DFT results

crystal & space group & method & remark & E_f [eV atom⁻¹] \\
\hline
In2Al4N3As3 & Cm & MACE-MPA-0 (machine-learned potential) & - & -0.5 \\
Ba3Al2In2 & Immm & PET-MAD-S 1.6 (machine-learned potential) & - & -0.5 \\
Ca3Ag3PBi2 & P-6 & PBE+rVV10L & doubtful: it includes the strain energy of another functional's geometry & -0.6 \\
In7P5As2 & R3m & DFT-PBE & - & -0.2 \\